First-principles data

Within r²SCAN, a Ga atom (with a share of the trapped electrons; neighbours O at 1.92, 2.01 and 2.09 Å; nearest metal Zn at 2.44 Å; 1.55 Å from the defect) at an O vacancy (charge 0; the missing O was bonded to 2 Ga and 1 Zn; nearest metals Zn at 1.5 Å, Ga at 1.5 Å, Ga at 2.6 Å, In at 3.3 Å and In at 3.8 Å) in low-density non-crystalline InGaZnO₄ (mass density 5.24 g/cm³) (remark: not checked against measurements; a learned potential made the glass; includes a lasting rearrangement of the glass; with the core hole its sign may differ) is found to have an initial-state Ga 1s binding energy relative to the average for gallium in the defect-free film of 0.12 eV and a defect-induced initial-state shift in the Ga 1s binding energy of the same atom of -0.34 eV.